First-principles data

| Crystal | Space group | System | Method | Remark | Result | observed |
|---|---|---|---|---|---|---|
| ScZrZn2 | Amm2, No. 38 | - | BEEF-vdW | - | energy of formation -0.24 eV/atom | - |
| CGe2Si5 | R3m, No. 160 | - | optPBE-vdW | - | volume 18.8 Å³/atom | - |
| Sn4Ge2SeTe5 | P3m1, No. 156 | - | GGA-PBEsol | - | bulk modulus 43 GPa | - |
| MoO3 | Pbcm, No. 57 | - | HSE06 | doubtful: two programs disagree under PBEsol | energy of formation -1.88 eV/atom | MoO3 (orthorhombic, Pnma): formation enthalpy = -745 kJ/mol (298 K) |
| La2Ni4AsPN2 | Amm2 | - | optB86b-vdW | - | density of states within about 0.4 eV of the Fermi level 0.681 states/eV per atom | - |
| BaAlIn2Ge | Imm2, No. 44 | - | GGA-PBEsol | - | density 5.953 g/cm³; mean distance to the nearest neighbour 2.891 Å; lattice constant a 4.825 Å; lattice constant b 4.950 Å; lattice constant c 10.90 Å; mean distance from the Al site to its 4 nearest neighbours 2.806 Å | - |
| YAl3O6 | R3, No. 146 | +0.75% strain applied along the [0001] axis | HSE06 | - | calculated smallest direct gap 6.982 eV; energy relative to the unstrained cell 0.486 meV/atom; uniaxial stress, positive in tension 2.191 GPa | - |
| Zn2Hg2SeTe3 | P3m1, No. 156 | - | HISS | - | volume 30.1 Å³/atom | - |
| Ba2SrMg2P4 | C2/m | - | r²SCAN | - | mean electron mass 0.39 m_e | - |
| Cu2HgIn2S5 | Cm, No. 8 | - | LDA | doubtful: it includes the strain energy of another functional's geometry | energy of formation -0.52 eV/atom | - |
| BaSrIn2O6 | Fm-3m, No. 225 | - | GGA-PBEsol | - | density of states within about 0.4 eV of the Fermi level 0.824 states/eV per atom; shear modulus (Hill average) 50.45 GPa; Young's modulus (Hill average) 131.7 GPa; highest zone-centre vibration of the computed cell 678.5 cm⁻¹; Poisson's ratio (Hill average) 0.306; longitudinal speed of sound in a polycrystal 5.356 km/s | - |
| Ca4Si2Se7S | Pm, No. 6 | (100) in-plane biaxial strain of +1.6%, no out-of-plane cell relaxation | vdW-DF | - | calculated smallest direct gap 2.492 eV | - |
| TlPbI3 | R-3, No. 148 | - | HSE06 | doubtful | mean electron mass 0.62 m_e | - |
| Mo2W7 | P-3m1 | - | HSEsol | - | calculated band gap 0.00 eV | - |
| Mo2Ru3Al2Rh | Amm2 | - | GGA-PBEsol | - | lowest optical phonon at the zone centre (negative if imaginary) 51.42 cm⁻¹; electron-phonon coupling constant λ 0.529; electrons' mean free path at 300 K 4.834 nm | - |
| InAl3P3As | Pm | on the lattice of GaAl3P3As | mTASK | - | calculated band gap 2.35 eV | - |